First-principles data

PBEsol ΔSCF on r2SCAN+rVV10 geometries predicts that a surface Hf atom (bonded to 5 O; 1.6 Å below the adsorbate-free surface's top heavy atom) beside the adsorbed product of the step O-H* + (O)2Hf(NEtMe)2* → (O)3Hf(NEtMe)* + HNEtMe (earlier: Hf(NEtMe)4 binds at O-H and loses NEtMe as HNEtMe, then the grafted group loses NEtMe as HNEtMe to another O-H) on hydroxylated monoclinic HfO2(-111), with 2.3 terminal OH and 2.3 bridging OH per nm² (coverage 0.76 per nm²) (remark: its lab check passed, but had no case like this; the product may have lower forms; less sure for a transition metal in a compound) has a hafnium 4f7/2 core-electron binding energy shift (ΔCEBE) from the same level in the substrate of 0.03 eV.